First-principles data

compound & symmetry & theory & remark & result \\
\hline
Ba$_{2}$TiS$_{4}$ (barium titanium sulfide) & Pnma, no. 62 & G0W0 from r²SCAN & - & calculated excess of the least direct gap over the band gap by G0W0, before the exciton 0.00 eV \\
cubic TiN (100) contact on cubic Rb$_{2}$O (100) & - & r²SCAN+rVV10 with HSE06 band edges & this method failed a lab check: a barrier's change between two metals on one substrate & electron barrier 2.08 eV; hole barrier 0.663 eV \\